{"formula": "tetragonal CoAg6Al2", "sg": "#139", "xc": "r2SCAN", "remark": "the magnetic order is undecided", "net magnetic moment μ [μ_B/atom]": 0.08}
{"formula": "tetragonal KRhSb", "sg": "#129", "xc": "r2SCAN", "density [g/cm^3]": 4.58, "decomposition energy ΔEd (compound minus competing phases) [meV atom⁻¹]": 28, "energy of cohesion [eV/atom]": 3.44, "D(EF) [per eV per atom]": 0.56}
{"formula": "hexagonal Ni5BeGe3", "sg": "#193", "xc": "r2SCAN", "density [g/cm^3]": 8.48, "decomposition energy ΔEd (compound minus competing phases) [meV atom⁻¹]": 114, "energy of cohesion [eV/atom]": 4.50, "D(EF) [per eV per atom]": 0.32}
{"formula": "tetragonal Hf3GeO8", "sg": "#121", "xc": "HSE06", "theoretical bandgap energy [eV]": 6.10}